Simulation summary

| formula | symmetry | system | theory | result |
|---|---|---|---|---|
| (10-11) hexagonal Al3C5Hf3 surface | P6_3/mmc, no. 194 | terminated by Al (out of AlC), with C, Al (out of HfAl2), C (out of AlC), Al (out of HfAlC), C, Hf, HfC (out of HfAlC), Al (out of AlC), C, HfAl (out of HfAl2), C, C (out of AlC), AlC (out of HfAlC) and C beneath | r2SCAN | work function 3.3 eV |
| Sr2MgGa7 | P-4m2 | (001) surface, ending in half a plane of Sr over Ga | r2SCAN | mean surface energy 1.04 J/m²; mean tensile surface stress averaged over directions 0.9 N/m |